DFT results

With r2SCAN meta-GGA, we obtain for the 12 Zn atoms in amorphous oxide with a metal composition of In:Ga:Zn = 1:4:1 (defect-free, melt-quenched sample 3) (remark: not checked against measurements; a learned potential made the glass) a SD over atoms of the Zn 1s chemical shift (initial state) of 0.28 eV, a most negative initial-state Zn 1s XPS chemical shift from the mean binding energy of -0.52 eV and a highest initial-state Zn 1s core-level shift (CLS) with respect to the atoms' mean binding energy of 0.50 eV.